First-principles data

InAl2Sb3 (Cc) | r2SCAN and r2SCAN+rVV10 | refractive indices for light polarised (at θ = 39° from z and φ = 180° from x) 3.349 | refractive indices for light polarised (along b) 3.363 | refractive indices for light polarised (at θ = 51° from z and φ = 0° from x) 3.373